When diffusion of the interstitial H along the Σ5 (210)[001] symmetric tilt grain boundary in diamond-cubic Si (net charge 0 e) is calculated with DFT-HSE06 (remark: not checked against measurements), the segregation energy from the same defect in bulk Si (negative if bound) is -0.41 eV.